Calculated properties

Task: estimate the GGA-PBEsol result for intermetallic V2Pd3 in I4/mmm.
Answer: density of states within about 0.2 eV of the Fermi level 0.993 states/eV per atom

Q: What does PBEsol+SOC give for intermetallic FePd6Ru in P4/mmm (remark: doubtful)?
A: The density of states within about 0.2 eV of the Fermi level is 1.146 states/eV per atom, the largest spin moment on one atom is 3.244 μB and the largest orbital moment on one atom, in size is 0.072 μB.

Task: estimate the WC result for Ti6O (titanium oxide) in P-31m (-1% uniaxial strain along [0001]).
Answer: density of states within about 0.2 eV of the Fermi level 0.765 states/eV per atom

Task: estimate the GGA-PBEsol result for intermetallic Au4CuBi4 in I-42m (at 6 GPa).
Answer: density of states within about 0.2 eV of the Fermi level 0.439 states/eV per atom

Task: estimate the DFT-LDA result for Zr2MnIr2NiAl2 in P-4m2.
Answer: density of states within about 0.2 eV of the Fermi level 0.509 states/eV per atom

Q: What does HSE03 give for intermetallic Hf5MnRh4 in P4/mmm (remark: doubtful)?
A: The density of states within about 0.2 eV of the Fermi level is 0.508 states/eV per atom.

Task: estimate the LAK result for intermetallic WCo2Zn in P4/mmm.
Answer: density of states within about 0.2 eV of the Fermi level 0.599 states/eV per atom and mean Fermi velocity 4.769 10⁵ m/s

Q: What does GGA-PBEsol give for RuPt4NiSi4 (ruthenium platinum nickel silicide) in Amm2?
A: The density of states within about 0.2 eV of the Fermi level is 0.471 states/eV per atom.

Q: What does AM05 give for indium(III) arsenide in P-6m2?
A: The density of states within about 0.2 eV of the Fermi level is 0.529 states/eV per atom.

Task: estimate the r²SCAN result for Lu3Se2S in Immm.
Answer: density of states within about 0.2 eV of the Fermi level 0.423 states/eV per atom

Q: What does rSCAN give for TiMoTaC3 (titanium molybdenum tantalum carbide) in P3m1 (-3% uniaxial strain along [0001])?
A: The density of states within about 0.2 eV of the Fermi level is 0.389 states/eV per atom.

Q: What does HSE give for CoPd2PtTe6 (cobalt palladium platinum telluride) in R-3 (at 0.5 GPa) (remark: doubtful)?
A: The density of states within about 0.2 eV of the Fermi level is 0.339 states/eV per atom.

Task: estimate the GGA-PBEsol result for intermetallic Y3Ni2AuAl3 in P-62m.
Answer: density of states within about 0.2 eV of the Fermi level 0.722 states/eV per atom

Task: estimate the r²SCAN result for intermetallic TiLiAu in I4mm (on the lattice of TiPdAu).
Answer: density of states within about 0.2 eV of the Fermi level 0.586 states/eV per atom, mean Fermi velocity 3.330 10⁵ m/s, spin polarisation near the Fermi level 37.34 % and largest spin moment on one atom 0.725 μB

Q: What does revTPSS give for LaScOTe2 in P4/nmm?
A: The density of states within about 0.2 eV of the Fermi level is 0.261 states/eV per atom.

Task: estimate the DFT-LDA result for intermetallic MgTiNi4 in F-43m (on the lattice of MgZrNi4).
Answer: density of states within about 0.2 eV of the Fermi level 0.736 states/eV per atom

Task: estimate the WC result for iron distannide in I4/mcm (-2.4% biaxial strain in the (001) plane).
Answer: density of states within about 0.2 eV of the Fermi level 0.537 states/eV per atom, spin polarisation near the Fermi level -33.26 %, largest spin moment on one atom 1.501 μB, energy relative to the unstrained cell 14.69 meV/atom and mean in-plane stress, positive in tension -5.569 GPa
In the lab, unstrained FeSn2 (tetragonal, I4/mcm) shows an ordered moment of 1.6 μB (for Fe, neutron diffraction).

Task: estimate the DFT-LDA result for niobium subnitride in P4_2/mnm.
Answer: density of states within about 0.2 eV of the Fermi level 0.724 states/eV per atom

Q: What does r²SCAN give for NbRu2Li in Fm-3m?
A: The density of states within about 0.2 eV of the Fermi level is 0.800 states/eV per atom, the mean Fermi velocity is 3.942 10⁵ m/s, the shear modulus (Hill average) is 64.44 GPa, the Young's modulus (Hill average) is 174.0 GPa, the elastic constant C11 is 287.9 GPa and the elastic constant C12 is 146.1 GPa.

Q: What does GGA-PBEsol give for intermetallic MnAu2Sn in Fm-3m?
A: The density of states within about 0.2 eV of the Fermi level is 0.314 states/eV per atom, the mean Fermi velocity is 7.837 10⁵ m/s, the spin polarisation near the Fermi level is -36.80 %, the elastic constant C11 is 107.2 GPa, the elastic constant C12 is 116.7 GPa and the elastic constant C44 is 33.38 GPa.

Task: estimate the GGA-PBEsol result for Cr in Fm-3m.
Answer: density of states within about 0.2 eV of the Fermi level 1.815 states/eV per atom, mean Fermi velocity 3.302 10⁵ m/s and energy relative to the bcc structure 410.7 meV/atom

Task: estimate the GGA-PBEsol result for intermetallic Mn4CoAl5 in P4/mmm.
Answer: density of states within about 0.2 eV of the Fermi level 0.470 states/eV per atom, spin polarisation near the Fermi level -27.80 %, largest spin moment on one atom 2.231 μB, magnetocrystalline anisotropy (positive for an easy axis) 0.122 meV/atom, magnetocrystalline anisotropy per volume (positive for an easy axis) 1.567 MJ/m³ and orbital moment of the most magnetic element 0.030 μB

Task: estimate the GGA-PBEsol result for In2GaP2As in Immm (at 15 GPa).
Answer: density of states within about 0.2 eV of the Fermi level 0.439 states/eV per atom

Q: What does HSE give for alpha-TiAu (-0.8% uniaxial strain along [001])?
A: The density of states within about 0.2 eV of the Fermi level is 0.391 states/eV per atom and the mean Fermi velocity is 5.789 10⁵ m/s.

Q: What does HSE give for intermetallic Ir3Ni in P4/mmm?
A: The density of states within about 0.2 eV of the Fermi level is 0.578 states/eV per atom and the mean Fermi velocity is 7.447 10⁵ m/s.

Q: What does r²SCAN give for ZrV2C (zirconium vanadium carbide) in Cmcm?
A: The density of states within about 0.2 eV of the Fermi level is 0.687 states/eV per atom.

Task: estimate the r²SCAN result for Dy2RePt3Si4 (dysprosium rhenium platinum silicide) in P-4m2.
Answer: density of states within about 0.2 eV of the Fermi level 0.803 states/eV per atom, spin polarisation near the Fermi level -56.61 % and largest spin moment on one atom 4.677 μB

Q: What does mBEEF give for MgZn8 in I4/mmm?
A: The density of states within about 0.2 eV of the Fermi level is 0.288 states/eV per atom.

Task: estimate the GGA-PBEsol result for C15 CaPd2.
Answer: density of states within about 0.2 eV of the Fermi level 0.579 states/eV per atom

Q: What does GGA-PBEsol give for BaCeCo2O6 (barium cerium cobalt oxide) in P4/mmm (at 4 GPa)?
A: The density of states within about 0.2 eV of the Fermi level is 0.785 states/eV per atom and the spin polarisation near the Fermi level is -63.98 %.

Task: estimate the r²SCAN result for intermetallic Sc2MnCuSn4 in Amm2 (on the lattice of Sc2MnCuGa4).
Answer: density of states within about 0.2 eV of the Fermi level 0.385 states/eV per atom

Task: estimate the r²SCAN result for Ca3Cd in Cmcm.
Answer: density of states within about 0.2 eV of the Fermi level 1.014 states/eV per atom